We ran MN15-L on a neutral Hfᵢ center in HfSn₃S₆Se₂ (space group Pm) (24-site supercell) and found that its theoretical gap between the highest occupied and lowest unoccupied levels is 0.000 eV.

When a neutral Al(As) center (site 3 of 3) in InAl₅As₆ (space group P1) (36-site supercell) is calculated with r2SCAN+D3(BJ), the total spin moment m_s of the cell is 2 μ_B and the largest atomic spin magnetic moment is 0.336 μ_B.

We ran mBEEF on the (010) ordered Mg₀.₅Zn₀.₅S surface (space group Pmc2₁) (t_film = 20.3 Å) and found that its conduction band minimum below the vacuum level is 3.10 eV.

When a neutral Nb(Sn) center in ordered Ta₀.₅Nb₀.₅Sn₂ (space group I4/mcm) (24-site supercell) is calculated with SCAN, the mean density of states in a window of roughly ±0.4 eV centred on E_F is 0.561 states/eV per atom.

When LuNi₂Al₅ (space group Immm) is calculated with r2SCAN, the theoretical band-gap energy is 0.00 eV.

We ran SOGGA11 on YInCu2Sn2S6 (space group C2) and found that its harmonic average of the effective mass of holes over crystal directions is 1.010 m0 and its 50th-percentile optical transition energy is 3.649 eV.

When the (11-20) surface of PtPd3 (space group P-6m2) (8.2 Å film) is calculated with HSEsol (remark: doubtful), the mean density of states in a window of roughly ±0.2 eV centred on E_F is 1.247 states/eV per atom.

When a 2D sheet of ruthenium diselenide (space group C2/m) (1 layer thick) is calculated with rev-vdW-DF2, the conduction band minimum below the vacuum level is 4.51 eV.